| formula | system | method | remark | result |
|---|---|---|---|---|
| methylated amorphous SiO2 (a model of SiOCH), with 2.8 Si-CH3 and 1.4 OH per nm² | reaction O-H* + Hf(MeCp)2Me2 → O-Hf(MeCp)Me2* + MeCpH (Hf(MeCp)2Me2 = dimethylbis(methylcyclopentadienyl)hafnium), 1.45 nm² cell | optB88-vdW//r2SCAN+rVV10 | not checked against measurements; one patch of a glass that a learned potential made; the slab may have a lower form | ΔE_rxn (separated reactants → adsorbed products) -1.35 eV; ΔE, separated reactants → separated products -0.71 eV; by-product desorption energy 0.64 eV |
| bare (110) face of tungsten | MoCl5 adsorbed on a full inhibitor layer of benzaldehyde (bound by benzaldehyde → C7H5O* + ½ H2; 2.0 per nm²), surface cell area 1.48 nm² | rev-vdW-DF2//r2SCAN+rVV10 | not checked against measurements | energy of molecular adsorption, with negative values meaning bound -1.79 eV |
| OH on an initially clean TiO2(101) surface, anatase polymorph | molecular adsorption, coverage 0.86 nm⁻² | RPBE-D3//r2SCAN+rVV10 | not checked against measurements | ΔE_ads (negative means binding) -0.76 eV |
| pair of neutral Sr and Ag atoms in vacuum | most stable electronic state found within the spin-unrestricted approach | scalar-relativistic r2SCAN | - | ⟨S²⟩ value at R = 2.2 Å 0.76; ⟨S²⟩ value at R = 2.4 Å 0.76; ⟨S²⟩ value at R = 2.6 Å 0.76 |